Simulation summary

r2SCAN+rVV10 gives orthorhombic CuPbCs2Cl5 (space group Cmc21) a NN Cu–Cl separation of 2.23 Å, a NN Pb–Cl separation of 2.71 Å and a NN Cs–Cl separation of 3.39 Å.
r2SCAN+rVV10 gives monoclinic C4H18Cl4MnN8O4 (space group P21/c) an on-site magnetic moment m_Mn of 4.22 μ_B.
HSE06 predicts that monoclinic InSb3P6O24 (space group Pc) has a calculated minimum direct band gap of 4.91 eV, a calculated band gap including spin-orbit coupling of 4.91 eV and a calculated Eg^dir (with SOC) of 4.91 eV.
r²SCAN gives hexagonal Ti2ZrB6 (space group P6/mmm) a spectral reflectance R(λ) at 450 nm of 49 %, a spectral reflectance R(λ) at 550 nm of 55 %, a spectral reflectance R(λ) at 633 nm of 56 % and a spectral reflectance R(λ) at 650 nm of 56 %.
r²SCAN predicts that tetragonal RhLaPF (space group P4/nmm) has a La 5d projected DOS at the Fermi level (states/eV per La atom) of 0.26, a La 4f projected DOS at the Fermi level (states/eV per La atom) of 0.072, a Rh 4d projected DOS at the Fermi level (states/eV per Rh atom) of 0.40, a P 3p projected DOS at the Fermi level (states/eV per P atom) of 0.19 and a F 2p projected DOS at the Fermi level (states/eV per F atom) of 0.010.
HSE06 predicts that monoclinic NpF4 (neptunium tetrafluoride) (space group C2/c) has a calculated minimum direct band gap of 3.90 eV.
r²SCAN gives tetragonal AlZnPt6 (space group P4/mmm) a NN Pt–Al separation of 2.74 Å, a closest Pt–Pt contact distance of 2.74 Å and a NN Pt–Zn separation of 2.75 Å.
r²SCAN predicts that Ba2Cu3Zn (space group Fmmm) has an imaginary part of the interband dielectric function at 3 eV of 6.9 and an imaginary part of the interband dielectric function at 5 eV of 2.7.
r²SCAN gives orthorhombic Al3Co2La (space group Cmcm) a n(La 5d) per atom summed over filled states of 2.4, an occupied La 5d band centre relative to EF of -2.21 eV, a n(La 4f) per atom summed over filled states of 0.2, an occupied La 4f band centre relative to EF of -1.59 eV, a n(Co 3d) per atom summed over filled states of 7.9 and an occupied Co 3d band centre relative to EF of -2.30 eV.
r2SCAN+rVV10 predicts that monoclinic HfAu2Te3 (space group P21/m) has a formation energy of -0.45 eV per atom.
r2SCAN+rVV10 gives CeAuI5 (space group C2/c) a formation energy of -0.86 eV per atom.
r²SCAN predicts that ZrNiAl-type RuHfP has a compression modulus of 235 GPa.